Simulation summary

r2SCAN with a full core hole gives an O atom (neighbours Zn at 1.92 Å (which has 4 O), Zn at 2.11 Å (5 O), In at 2.12 Å (6 O), In at 2.16 Å (6 O)) in a-InGaZnO<sub>4</sub> at a low density of 5.24 g/cm³ (quenched, defect-free, sample ID 2, 1 eV broadening applied, energy calibrant: measured ZnO peak) (remark: such values missed their lab check; a learned potential made the glass) an oxygen K-edge XAS onset (0.25 Mb cross-section threshold) of 531.81 eV, an absorption-weighted mean photon energy ⟨E⟩ at the O K edge from 528 to 548 eV of 538.70 eV, a X-ray absorption peak energy E<sub>p</sub> (O K edge, 1st of 4 peaks) of 534.6 eV, an O K-edge absorption peak energy (2nd of 4 peaks) of 538.7 eV, a photon energy at the 3rd of 4 O K-edge absorption maxima of 541.5 eV and an O K-edge NEXAFS peak position (4th of 4) of 546.4 eV.